First-principles data

According to PBEsol+DMFT, a nanosheet of AuNbS3 in P21/m, #11 (1 layer) has a largest lasting moment of a d shell in the paramagnet of 0.055 μB and a largest instantaneous moment of a d shell of 1.628 μB.

According to SCAN+rVV10, the Ba_K defect in KNaCd2Sb2 in P-3m1, #164 (1 in 4) has a calculated gap between filled and empty levels of 0.000 eV.